| Compound | Space group | Case | Theory | Remark | Result |
|---|---|---|---|---|---|
| CaIr$_{2}$Nb$_{2}$ | I4/mmm | Ta atom occupying a Nb lattice site, site fraction 1/10 | r²SCAN | - | lattice parameter a 4.455 Å; c lattice constant 10.38 Å; mean dopant–neighbour distance over the 4 closest atoms 2.575 Å; change in average atomic volume -0.012 % |
| Cl$_{4}$Cs$_{2}$F$_{2}$Ge | I4/mmm | Al atom occupying a Ge lattice site, site fraction 1/4 | r²SCAN | - | lattice parameter a 6.921 Å; c lattice constant 10.50 Å; mean dopant–neighbour distance over the 2 closest atoms 1.743 Å; change in average atomic volume -1.755 % |
| Co$_{4}$CuNi | R3 | - | r²SCAN | - | lattice parameter a 4.287 Å; c lattice constant 12.23 Å |
| Mg$_{6}$S$_{5}$Te | C222 | - | HSE06 | - | lattice parameter a 5.815 Å; lattice constant b 17.26 Å; c lattice constant 5.804 Å; density 2.473 g/cm^3; mean distance to the closest neighbouring atom 2.485 Å; average distance from Te to its 4 nearest neighbors 2.715 Å |
| Ba$_{2}$Na$_{2}$O$_{2}$S$_{4}$U | P$\bar{1}$ | Cd atom occupying a Na lattice site, dopant: Cd, 25% | PBEsol | - | lattice parameter a 6.433 Å; lattice constant b 6.657 Å; c lattice constant 6.681 Å; mean dopant–nearest-neighbour distance 2.587 Å; change in average atomic volume 0.247 % |
| lithium niobite (LiNbO$_{2}$) | - | Ru atom occupying a Li lattice site, site fraction 1/8 | r²SCAN | - | lattice parameter a 2.916 Å; c lattice constant 10.62 Å; mean dopant–neighbour distance over the 6 closest atoms 2.222 Å; change in average atomic volume 2.674 % |
| Hf3ZrC2N2 | R3m | B substituting for C (next to 3 Hf and 3 Zr), 1 in 8 | r²SCAN | - | lattice parameter a 3.261 Å; c lattice constant 31.99 Å; mean dopant–neighbour distance over the 6 closest atoms 2.314 Å; change in average atomic volume 0.722 % |
| Mg$_{2}$Ni$_{3}$O$_{8}$ | C2/m | S atom occupying an O lattice site (next to 1 Mg and 2 Ni), site fraction 1/16 | r²SCAN | - | lattice parameter a 9.607 Å; lattice constant b 5.728 Å; c lattice constant 4.827 Å; mean dopant–neighbour distance over the 3 closest atoms 1.983 Å; change in average atomic volume 3.399 % |
| La3InGe | Fmmm | Si substituting for In, 1 in 6 | r²SCAN | - | lattice parameter a 7.400 Å; lattice constant b 9.616 Å; c lattice constant 16.61 Å; mean dopant–nearest-neighbour distance 2.772 Å; change in average atomic volume -1.455 % |
| Ca$_{2}$InPd$_{4}$Sn | - | (10$\bar{1}$0)-oriented film, ca. 8 Å thick | PBEsol | - | lattice parameter a 4.552 Å; lattice constant b 8.940 Å; mean distance to the closest neighbouring atom 2.708 Å; thickness d from the bottommost to the topmost atom 6.223 Å |
| MgSc$_{4}$Se$_{8}$Y | R3m | Cl atom occupying a Se lattice site (next to 1 Mg and 3 Sc), site fraction 1/16 | r²SCAN | - | lattice parameter a 7.962 Å; c lattice constant 19.74 Å; mean dopant–neighbour distance over the 4 closest atoms 2.790 Å; change in average atomic volume -0.200 % |
| paolovite (Pd$_{2}$Sn) | - | Mg atom occupying a Sn lattice site, site fraction 1/8 | r²SCAN | - | lattice parameter a 5.685 Å; lattice constant b 4.275 Å; c lattice constant 8.193 Å; mean dopant–neighbour distance over the 10 closest atoms 2.786 Å; change in average atomic volume -1.251 % |
| Ti2MnIn | P4/mmm | Zn substituting for In, 1 in 8 | r²SCAN | - | lattice parameter a 3.071 Å; c lattice constant 6.664 Å; mean dopant–neighbour distance over the 12 closest atoms 2.928 Å; change in average atomic volume -1.348 % |
| fergusonite YNbO4 | C2/c | Pb substituting for Nb, 1 in 4 | r²SCAN | - | lattice parameter a 7.272 Å; lattice constant b 11.02 Å; c lattice constant 5.202 Å; mean dopant–neighbour distance over the 4 closest atoms 2.078 Å; change in average atomic volume 2.537 % |
| AsCaPSrZn | Cmc2$_{1}$ | - | r²SCAN | - | lattice parameter a 4.224 Å; lattice constant b 16.56 Å; c lattice constant 6.873 Å |
| Ga$_{2}$YZn$_{4}$ | Cmmm | - | r²SCAN | - | lattice parameter a 4.064 Å; lattice constant b 14.42 Å; c lattice constant 4.031 Å; density 6.886 g/cm^3; mean distance to the closest neighbouring atom 2.579 Å; minimum distance between any two atoms 2.429 Å |
| BaBi3 | Pm-3m | Sb substituting for Bi, 1 in 24 | r²SCAN | - | lattice parameter a 5.134 Å; mean dopant–neighbour distance over the 12 closest atoms 3.621 Å; change in average atomic volume -0.378 % |
| Cd8SSe3Te4 | P3m1 | P substituting for Se (site 2 of 3), 1 in 9 | r²SCAN | - | lattice parameter a 4.438 Å; c lattice constant 29.37 Å; mean dopant–neighbour distance over the 4 closest atoms 2.509 Å; change in average atomic volume -0.672 % |
| MoP | P3m1 | Fe atom occupying a Mo lattice site, site fraction 1/18 | r²SCAN | - | lattice parameter a 3.229 Å; c lattice constant 3.178 Å; mean dopant–neighbour distance over the 6 closest atoms 2.417 Å; change in average atomic volume -0.511 % |
| V2Al3 | C2/m | - | r²SCAN | - | lattice parameter a 9.147 Å; lattice constant b 3.377 Å; c lattice constant 6.427 Å |
| HfNbAg | - | (100) film, about 8 Å thick | PBEsol | - | lattice parameter a 3.381 Å; lattice constant b 9.622 Å; mean distance to the closest neighbouring atom 2.785 Å; thickness d from the bottommost to the topmost atom 6.915 Å |
| CdInSSb | R3m | - | r²SCAN | - | lattice parameter a 4.436 Å; c lattice constant 21.45 Å |
| Ca$_{2}$MgS$_{3}$ | P$\bar{3}$m1 | - | r²SCAN | - | lattice parameter a 3.913 Å; c lattice constant 9.588 Å |
| honeycomb IrLi$_{2}$O$_{3}$ | - | Hf atom occupying an Ir lattice site, site fraction 1/6 | r²SCAN | - | lattice parameter a 5.238 Å; lattice constant b 8.594 Å; c lattice constant 5.184 Å; mean dopant–neighbour distance over the 6 closest atoms 2.081 Å; change in average atomic volume 2.221 % |
| O$_{6}$OsSr$_{2}$Ti | Fm$\bar{3}$m | N atom occupying an O lattice site, site fraction 1/18 | r²SCAN | - | lattice parameter a 7.847 Å; mean dopant–neighbour distance over the 2 closest atoms 1.893 Å; change in average atomic volume 0.168 % |
| D022 Al$_{3}$Ta | - | Au atom occupying a Ta lattice site, site fraction 1/9 | r²SCAN | - | lattice parameter a 3.870 Å; c lattice constant 8.413 Å; mean dopant–neighbour distance over the 12 closest atoms 2.834 Å; change in average atomic volume 0.676 % |
| monoclinic WO3 | P21/c | La substituting for W (site 2 of 2), 1 in 8 | r²SCAN | doubtful | lattice parameter a 7.893 Å; c lattice constant 10.69 Å; change in average atomic volume 5.613 % |
| Ag$_{2}$Cl$_{3}$Na | I4/mmm | I atom occupying a Cl lattice site (next to 5 Ag and 1 Na), site fraction 1/15 | r²SCAN | - | lattice parameter a 3.958 Å; c lattice constant 16.93 Å; mean dopant–neighbour distance over the 6 closest atoms 2.942 Å; change in average atomic volume 2.714 % |
| Nb2V2C3 | R3m | W substituting for Nb (6-fold site), 1 in 8 | r²SCAN | - | lattice parameter a 3.045 Å; c lattice constant 29.00 Å; mean dopant–neighbour distance over the 6 closest atoms 2.184 Å; change in average atomic volume -0.616 % |
| CNTa$_{2}$ | P$\bar{6}$m2 | P atom occupying a C lattice site, site fraction 1/8 | r²SCAN | - | lattice parameter a 3.013 Å; c lattice constant 11.61 Å; mean dopant–neighbour distance over the 6 closest atoms 2.376 Å; change in average atomic volume 2.602 % |
| ordered In$_{0.625}$Al$_{0.375}$As$_{0.5}$Sb$_{0.5}$ | R3m | Te atom occupying a Sb lattice site (site 4 of 4), site fraction 1/12 | r²SCAN | - | lattice parameter a 4.386 Å; c lattice constant 85.85 Å; mean dopant–neighbour distance over the 4 closest atoms 2.825 Å; change in average atomic volume 0.743 % |
| BiCrF$_{6}$ | R$\bar{3}$ | - | r²SCAN | - | lattice parameter a 5.267 Å; c lattice constant 14.63 Å |